Calculated properties

potassium bismuth sulfide(10-10) slab [P-3m1], 10.5-Å-thick slab / MS1 / E_vac − E_CBM 3.2 eV
Cd2Zn3S2Se3 [Cm] / Stillinger-Weber (force field) / volume per atom 24 Å^3/atom
Ba2Y2TeSe3H2 [Fmmm] / PET-OMAD-S (machine-learned potential) / G_VRH 31.45 GPa / Hill Young's modulus EH 76.65 GPa / maximum zone-centre phonon frequency ω_max of the modelled cell 1532 cm⁻¹ / E_mix (ref. BaYSe2H and BaYTe2H, both P4/mmm) 10.38 meV/atom / VRH Poisson's ratio 0.219 / vL (polycrystal) 4.152 km/s
PdGeSe3 [C2/m], Ga replacing Ge (GaGe), 1 out of 6 / LDA (remark: doubtful: it includes the strain energy of another functional's geometry) / substitution energy E_sub -0.2 eV